Computed values

Ni replacing Si at the (131) twin boundary in C54-phase TiSi₂ (Γ = 1/0.73 atoms/nm², orthorhombic axes labelled so that a < b < c) was studied in DFT (PBEsol) (remark: not checked against measurements), where its impurity segregation energy at the most favourable site with respect to a substitutional lattice site in bulk TiSi₂ (negative = exothermic) equals -1.20 eV.
The removal of one surface atom as GaCl3(g) on rearranged form of bare β-Ga2O3(010), after adsorbing 10.2 HCl per nm² (1.37 nm² cell) was studied in r2SCAN+rVV10 (remark: not checked against measurements; a rebuilt layer, which a real surface needn't reach; an upper bound), where its lowest removal energy found among the sites, with any ligands supplied by the surface equals 1.28 eV.